a single Ir adatom at a B step (with a triangular microfacet), with Ti in every second site of its edge, of Ir(111) by r2SCAN+rVV10 (remark: the adatom is metastable, as it's lower once it enters or rearranges the surface; the added element's arrangement is assumed) -> first-neighbor distance to Ir at the foot of the step 2.52 Å, adatom Bader charge at the step's foot -0.38 e, absolute Hirshfeld spin magnetic moment at the base of the step 0.06 Bohr magnetons